* InAlP2 (P-4m2) doped with carbon to 3.4×10²⁰ cm⁻³ (3.12% of the indium sites), long-range-ordered alloy, q = 0 dopant with periodic images, r2SCAN lattice of the undoped host, site point group m, no SOC: LAK on r2SCAN geometries (remark: not checked against measurements; another form is close in energy, and other methods may prefer it) E_c(0.21 of Γ→Z) − E_CBM in the undoped host 0.137 eV, change on doping in the energy of the conduction valley at 0.21 of the way from Γ to Z relative to the band edge -0.041 eV, energy of the R-point conduction-band valley above the conduction-band minimum (undoped host) 0.323 eV, doping-induced change in the separation of the R conduction valley from the CB minimum 0.024 eV